Simulation summary

Rh3S8 [R-3] was studied in r²SCAN, where its net magnetization equals 0.00 μB/atom.